According to DFT (LDA), the (100) face of TaSiAs (P4/nmm) (thickness t = 7.0 Å) has a WF of 4.6 eV.
At the DFT-PBE level, the (001) surface of IrCo2 (C2/c) (6.3 Å film) shows a WF of 5.1 eV.
According to DFT-PBEsol, the (110) face of monteponite (cadmium oxide) (thickness t = 15.2 Å) has a WF of 5.0 eV.
According to DFT-PBEsol, the (100) face of NiZnAl4 (I422) (thickness t = 6.0 Å) has a WF of 4.4 eV.